Computed values

Task: estimate the r2SCAN meta-GGA result for an O atom (bonded to 4 Zn; 3.53 Å from the defect) at an O vacancy holding one H (charge -1; as H on metal; the missing O was bonded to 1 Ga and 2 Zn; nearest metals Ga at 1.6 Å, Zn at 1.7 Å, Zn at 2.3 Å, Zn at 3.1 Å and Zn at 3.2 Å) in amorphous 1:1:4 indium-gallium-zinc oxide (remark: not checked against measurements; a learned potential made the glass; metals trap two of the electrons, and in HSE06 such forms are almost never as stable as charge +1; without the cell's charged background, about 0.2 eV higher per unit of positive charge; with the core hole its sign may differ).
Answer: initial-state O 1s core-level shift (CLS) from the mean O binding energy in the defect-free film -0.07 eV and initial-state oxygen 1s core-electron binding energy minus that of the same atom without the defect -0.15 eV

Q: What does r²SCAN+rVV10 give for a shorted capacitor of tetragonal (P42/nmc) ZrO2 (100) between RuAl(110) electrodes (8 cation planes thick, clamped to the polar phase's lattice, pseudocubic indices, fourfold axis in the plane along the polar phase's long axis, CsCl-type RuAl strained to fit the film, abrupt single-domain model) (remark: not checked against measurements)?
A: The total energy referenced to the corresponding polar-phase capacitor is 23 meV per formula unit and the ΔE_interfaces+field relative to the polar capacitor is -0.10 J/m2.

Q: What does rev-vdW-DF2//r²SCAN+rVV10 give for the removal of one surface atom as AgBr(g) on bare Ag(111) following bromine adsorption, 4.6 × 10¹⁴ cm⁻² Br added (A = 0.86 nm² per surface cell) (remark: not checked against measurements; an upper bound)?
A: The energy of removal at the most favourable site found, using surface ligands where any are needed is 3.24 eV.

Q: What does r²SCAN on HSE06 geometries give for the Au_In defect in bixbyite In2O3 (Ia-3) (charge +1, spin 1/2, on the In site with 6 O at a mean 2.18 Å, about Ci symmetry, nucleus: In with 6 O at 2.12 to 2.28 Å, 3.38 Å from the atom with the most spin, mean of 2 alike) (remark: this charge is never the stable one)?
A: The CQ(¹¹⁵In) is 171 MHz and the integrated spin magnetization in the atom's Voronoi volume is -0.002 electrons.

Task: estimate the rev-vdW-DF2 result for the conversion of surface-bound CH3OH to surface-bound CH3O and one H adatom on Ir(111) with acac preadsorbed at an areal density of 1.9 nm⁻² (1.61 nm² cell, acac: acetylacetonate) (remark: this method missed its lab check on clean surfaces' barriers; the barrier may be too high, as the path starts above the reactants' lowest state; any barrier to entering the layer is left out).
Answer: transition-state energy relative to the gas-phase reactant -0.05 eV

Task: estimate the harmonic transition-state theory on RPBE//rev-vdW-DF2 result for the reaction HCOOH* → HCOO* + H* on Mo(110) precovered with 2.3 acac per nm² (1.75 nm² cell, acac: acetylacetonate) (remark: the layer has a lower arrangement that the search missed).
Answer: log10 of the backward rate constant in site⁻¹ s⁻¹ at 300 °C and unit coverages 1.1

Task: estimate the r²SCAN+rVV10 result for the etch step (*Br)2(*PH)GaBr → the surface without it + GaBr3(g) (GaBr3 leaving; once the site has reacted with 3 HBr) on unpassivated GaP(110) surface (A = 1.25 nm² per surface cell) (remark: not checked against measurements).
Answer: ΔE_rxn (to separated products) 1.59 eV

Q: What does rev-vdW-DF2 give for F migration (outward) at ScSi(010) (Sc termination) (axes c < a < b, the most weakly bound atom of an adsorbed layer of 5.2 F atoms/nm² (3 per cell), with the others left on the surface, from its most stable site up to 2.15 Å deep to that on the surface) (remark: not checked against measurements; a lower route may have been missed; the saddle leads to a state with another adatom moved)?
A: The overall energy barrier without zero-point correction is 0.21 eV, the zero-point energy correction to the barrier is -0.02 eV and the pre-exponential factor at 300 °C is 5.3e+12 s⁻¹.

Task: estimate the transition-state theory with Eckart tunneling on PBE0-D3(BJ)//ωB97X-D3(BJ) result for the gas-phase ligand substitution of ReCl5 with SiH3N(CH3)2, giving Re(N(CH3)2)Cl4 and releasing SiH3Cl (remark: not checked against measurements; overstated, as the saddle lies below the reactants; strong spin-orbit coupling is left out).
Answer: log10 of the bimolecular rate constant in cm³/(molecule·s) at 100 °C (high-pressure limit) -15.8, log10 of the bimolecular rate constant in cm³/(molecule·s) at 200 °C (high-pressure limit) -15.9, log10 of the bimolecular rate constant in cm³/(molecule·s) at 300 °C (high-pressure limit) -15.9 and log10 of the bimolecular rate constant in cm³/(molecule·s) at 400 °C (high-pressure limit) -15.9

Task: estimate the TASK on r²SCAN+rVV10 geometries result for a shorted capacitor of wurtzite Al0.67Sc0.33N (0001) on Ti-ended TiN(111) and under W(110) (8 cation planes thick, ordered alloy with zigzag chains of the rarer cation, rock-salt TiN and bcc W strained to fit the film, abrupt single-domain model, polarized toward the top interface) (remark: not checked against measurements; the bottom electrode is strained by up to 5.6%).
Answer: out-of-plane electric field in the film (negative when opposite to the polarization) 5.3 MV/cm

Q: What does ωB97X-D3(BJ) give for the metathesis reaction VCl4 + AlI3 → VCl3I + AlClI2 in the gas phase?
A: The reacting V-Cl bond length in reactant 1 is 2.12 Å, the MBO of the reacting V–Cl bond in reactant 1 is 1.20, the net charge on the V atom in reactant 1 by Hirshfeld partitioning is 0.34 e, the reacting Al-I bond distance in reactant 2 is 2.43 Å, the Mayer bond order of the second reactant's reacting aluminum–iodine bond is 1.29 and the q(Al) (Hirshfeld, second reactant) is 0.35 e.

Q: What does ωB97M-V//ωB97X-D3(BJ) give for the product complex of the gas-phase protolysis Ti(N(CH3)2)3Cp + HI → Ti(N(CH3)2)3I + CpH (multiplicity: singlet) (remark: not checked against measurements)?
A: The relative enthalpy ΔH at 298 K (isolated reactants taken as zero) is -64.5 kJ/mol.

Task: estimate the r2SCAN meta-GGA result for chlorine trapped by the silicon vacancy in Pd2Si (P-62m) (lowest in energy of the symmetry-distinct Si sites, Cl–Pd coordination number 9).
Answer: energy quantum of the softest of the three localised chlorine vibrations with the host held fixed 16 meV, Cl vibrational energy ħω (middle of three modes, frozen host lattice) 28 meV and highest vibrational mode energy ħω of Cl (host atoms fixed) 28 meV

Task: estimate the r²SCAN+rVV10 result for the band of the bend of NH bonded to C and Si (mixed with the antisymmetric deformation of CH3 bonded to C; the higher in wavenumber of 2 such; one mode per cell) at the reacting site before the step O-H* + O-SiH2(NHtBu)* → (O)2SiH2* + tBuNH2 (earlier: SiH2(NHtBu)2 binds at O-H and loses NHtBu as tBuNH2) on amorphous InGaZnO4 with 6.9 OH/nm² (A_cell = 1.2 nm²) (remark: one small patch, and a learned potential made the glass).
Answer: participation of the named motion in the band 52 %

Q: What does HSE06 hybrid DFT give for the Au_Si defect in 3C-CSi (3C polytype, charge -1, spin 1, about C3v symmetry, nucleus: C with 4 Si at 1.87 to 1.89 Å, 4.82 Å from the atom with the most spin, mean of 3 alike) (remark: the ground state is unsure)?
A: The isotropic HFCC for ¹³C is 3.07 MHz, the b(¹³C) (where A∥ = a + 2b) is 1.04 MHz, the integrated spin magnetization in the atom's Voronoi volume is 0.017 electrons, the s-orbital spin population in the atom's PAW sphere is 0.001 electrons and the local p-channel spin population (PAW-sphere projection) is 0.010 electrons.

Task: estimate the HSE06 on r²SCAN geometries result for an O atom (bonded to 1 In and 2 Ga; 3.74 Å from the defect) at interstitial H (charge +1; as a hydroxyl; nearest metals Ga at 2.4 Å, Ga at 2.5 Å, In at 2.6 Å, In at 2.6 Å and In at 2.7 Å) in amorphous indium gallium oxide with an atomic In:Ga ratio of 1:1 (remark: such values missed their lab check; a learned potential made the glass).
Answer: C_Q(¹⁷O) 5.73 MHz

Q: What does RPBE ΔSCF on r²SCAN+rVV10 geometries give for a surface Ta atom (bonded to 10 Ta, and to Cl of the adsorbate; 0.1 Å above the adsorbate-free surface's top heavy atom; one of 8 alike) beside reacted WCl5 (split into ClW (on Ta) and 4 × Cl (on Ta)) on clean (110) surface of tantalum (0.81 nm⁻² coverage) (remark: its lab check passed, but had no case like this; other products may be lower)?
A: The BE(Ta 4f7/2) relative to the Fermi edge with single-line experimental calibration is 22.02 eV and the Ta 4f7/2 chemical shift referenced to the substrate's own Ta 4f7/2 line is 0.46 eV.

Q: What does harmonic transition-state theory on r²SCAN+rVV10//rev-vdW-DF2 give for the reaction SiH3N(CH3)2* → N(CH3)2* + SiH3* on Si-terminated MnP-type RhSi(011) (axes b < a < c) precovered with 10.1 F per nm² (lateral cell area: 1.58 nm²) (remark: the same calculation in rev-vdW-DF2 missed its lab check on clean surfaces' barriers; the layer has a lower arrangement that the search missed; the barrier may be far too high, as the path may not begin at the reactant's lowest pose; the surface itself rearranges; counts from the reactant's rearranged layer; the top may be too high, as its layer is in a higher form than the reactant's; may include a further rebuilding of the surface; any barrier to entering the layer is left out; only an estimate, as no saddle converged; may be too fast, as any rise to the separated fragments isn't counted; further bonds break past the saddle)?
A: The base-10 logarithm of the reaction probability per incident gas molecule at 300 °C, if not blocked by the layer is -0.1.

Task: estimate the ωB97M-V//ωB97X-D3(BJ) result for the gas-phase dissociative ionization e⁻ + YH(NEtMe)2 → Y(NEtMe)2 + H⁺ + 2 e⁻ (remark: not checked against measurements).
Answer: thermodynamic threshold energy at 0 K 16.62 eV

Task: estimate the r²SCAN on r²SCAN+rVV10 geometries result for iodine-doped 2H-MoSe2 (P63/mmc) at a doping level of 3.2×10²⁰ atoms/cm³ (1% Se-site substitution) (bulk layered structure, periodically repeated neutral impurities, r2SCAN+rVV10 lattice of the pure host, spin-orbit coupling not included) (remark: the same calculation in HSE06 missed its lab check; the sampled k-points may miss some valleys).
Answer: optical mass of the pristine host at the same free-electron density with compensating jellium 0.636 mₑ and unscreened free-carrier plasma energy of the undoped crystal with as many electrons and a uniform neutralising background 0.837 eV

Q: What does a mean-field microkinetic model on optB88-vdW//rev-vdW-DF2 (worse than guessing on published processes) give for thermal ALD of Ni2Al3 on Al-terminated Ni2Al3(10-11) from NiCl2, then Al(N(CH3)2)3, then H2 (doses: 10 Pa for 2 s then 100 Pa for 10 s then 100 Pa for 10 s, with 5 s purges) (remark: this model missed its lab check; growth may be false or begin too cold, as the functionals may put it too far downhill; growth from the precursor alone may be false; no growth of Ni2Al3, with solid C favoured; not yet steady; deposition starts late, within 200 more cycles)?
A: The net areal density of Al atoms added per cycle at 200 °C is 0.00 atoms/nm² and the net areal density of Ni atoms added per cycle at 200 °C is 0.085 atoms/nm².

Task: estimate the HSE06 hybrid DFT result for Sn on Hf's site next to Ta on Hf's site in monoclinic HfO2 (P21/c) (charge 0, spin 1/2, about C1 symmetry, nucleus: O with 3 Hf at 2.14 to 2.21 Å and 1 Sn at 2.21 Å, 2.21 Å from the atom with the most spin) (remark: this charge is never the stable one).
Answer: isotropic part of the ¹⁷O hyperfine tensor -84.4 MHz, anisotropic ¹⁷O hyperfine coupling constant b (A∥ = a + 2b) -10.6 MHz, eQV_zz/h at the ¹⁷O nucleus -1.44 MHz, electric field gradient asymmetry parameter 0.23, integrated spin magnetization in the atom's Voronoi volume 0.077 electrons and s-orbital spin population in the atom's PAW sphere 0.009 electrons

Task: estimate the rev-vdW-DF2 result for an interstitial P atom beneath the W(100) surface (1.2 × 10¹⁴ P atoms/cm², most stable position in the 2.15–4.3 Å depth range) (remark: metastable, as a structure with a displaced host atom lies over 1 eV lower).
Answer: lowest of three vibrational eigenfrequencies with only the P atom free to move 415 1/cm, intermediate frequency among the three frozen-host vibrational modes of the phosphorus atom 417 1/cm and vibrational wavenumber of P in the frozen host (highest of its three modes) 619 1/cm

Task: estimate the ωB97M-V//r²SCAN+rVV10 result for the reaction Ti* + F* + H2(g) → TiH* + HF(g) at a top Ti atom (originally bonded to 4 O and 2 F) on anatase TiO2(101) covered with 10.3 F per nm² (A = 1.16 nm² per surface cell) (remark: not checked against measurements; a state may be metastable).
Answer: ΔE of ligand uptake 1.78 eV

Task: estimate the HSE06 hybrid DFT result for an O vacancy near the interface of Al2SiO5 on GaN(0001) (3.0 Å into the amorphous Al2SiO5 from interface 1, the Ga face, (0001), of GaN against Al2SiO5, total charge +1, reaction: H in the O vacancy → the vacancy + H on a nearby anion) (remark: one path at one site in one model; the products have a lower arrangement; not checked against measurements).
Answer: backward barrier 0.91 eV and ΔE = E_final − E_initial 1.06 eV

Q: What does LAK on r²SCAN geometries give for an O atom (bonded to 4 Zn; 3.97 Å from the defect) at interstitial H (charge -1; as H on metal; nearest metals Zn at 1.7 Å, Zn at 1.8 Å, Ga at 3.0 Å, Ga at 3.1 Å and Ga at 3.1 Å) in amorphous gallium zinc oxide with an atomic Ga:Zn ratio of 1:1 (remark: such values missed their lab check; a learned potential made the glass; usually not the lowest form at this charge)?
A: The C_Q(¹⁷O) is -2.36 MHz.

Task: estimate the DD-r²SCAN result for the B_Mg–Sc_Mg pair in MgO (Fm-3m) (minimum-energy configuration at every charge state) (remark: the supercell may bias an open shell's anisotropy; not checked against measurements).
Answer: algebraically smallest eigenvalue of Pij, the elastic dipole tensor, in the +1 charge state with EF at the valence-band edge (positive if the crystal expands) 3.1 eV, intermediate principal component of the defect elastic dipole in charge state +1, Fermi energy at the valence-band maximum, positive for a defect that expands the host 3.7 eV and maximum eigenvalue of the elastic dipole tensor Pij for q = +1 and EF = E_VBM (positive = expansive) 12.2 eV

Task: estimate the r2SCAN meta-GGA result for an O atom (bonded to 1 Ga and 2 Zn; to 1 Ga and 3 Zn without the defect; 2.81 Å from the defect) at an O vacancy holding one H (charge +1; as H on metal; the missing O was bonded to 1 Ga and 2 Zn; nearest metals Zn at 1.7 Å, Zn at 1.8 Å, Ga at 2.9 Å, Zn at 3.0 Å and Zn at 3.5 Å) in amorphous gallium zinc oxide with an atomic Ga:Zn ratio of 1:5 (remark: such values missed their lab check; a learned potential made the glass).
Answer: C_Q(¹⁷O) 5.47 MHz and quadrupolar asymmetry parameter ηQ 0.61

Task: estimate the r²SCAN-D4//ωB97X-D3(BJ) result for the gas-phase abstraction Hf(N(CH3)2)3Cp + CH3 → Hf(CH3NCH2)(N(CH3)2)2Cp + CH4 (remark: the same calculation in ωB97M-V missed its lab check on activation energies).
Answer: doublet TS enthalpy relative to isolated reactants (T = 298 K) 12.2 kJ/mol

Task: estimate the PBEsol ΔSCF on r²SCAN geometries result for an O atom (bonded to 1 Si at 1.62 Å and 1 Ti at 1.88 Å with an angle of 95°; bonded to the added Ti; 4.0 Å into the amorphous SiO2 from the electrode's outer plane) at Ti on Si's site (2.1 Å into the amorphous SiO2 from the electrode's outer plane) in a stack of TiN(001)–amorphous SiO2–TiN(001) junction with O added at an areal density of 1.7 nm⁻² (remark: atoms' shifts narrowly missed their lab check; one small model of the interface).
Answer: O 1s BE shift vs. the same atom without the defect -2.00 eV, O 1s core-level shift in the initial-state approximation, with respect to the same atom in the absence of the defect -0.95 eV and final-state component of the O 1s CLS vs. the same atom in the defect-free cell -1.05 eV

Q: What does PBEsol ΔSCF on r²SCAN+rVV10 geometries give for a Mo atom (bonded to 2 O and 2 Cl, and to 2 O of the surface) of intact adsorbed MoO2Cl2 on hydroxylated hexagonal La2O3(0001), with 10.0 OH per nm² (coverage 0.83 per nm²) (remark: its lab check passed, but had no case like this; one of several forms of this termination; the surface is metastable, as it has a lower form; partly dissociated, with a bond stretched by over 18%; its calibration, in a metal, may not carry over; a bond of the surface opens; a little less sure, as it converged slowly; less sure for a transition metal in a compound)?
A: The Mo 3d5/2 BE (vs. E_vac of the adsorbate-free surface, one-point calibration to experiment) is 235.44 eV.

Q: What does r2SCAN meta-GGA give for an O atom (bonded to 2 In and 1 Ga; 2.94 Å from the defect) at an O vacancy with one H 3.5 Å away (charge -1; as H on metal; the missing O was bonded to 1 Ga and 3 Zn; the metals nearest to the vacant site are Zn at 1.5 Å, Ga at 1.7 Å, Zn at 2.0 Å, In at 3.3 Å and Ga at 3.5 Å) in amorphous In-Ga-Zn oxide (In:Ga:Zn = 3:2:1) (remark: not checked against measurements; a learned potential made the glass; metals trap two of the electrons, and in HSE06 such forms are almost never as stable as charge +1; without the cell's charged background, about 0.2 eV higher per unit of positive charge; with the core hole its sign may differ)?
A: The initial-state O 1s core-level shift (CLS) from the mean O binding energy in the defect-free film is -0.23 eV and the initial-state oxygen 1s core-electron binding energy minus that of the same atom without the defect is -0.07 eV.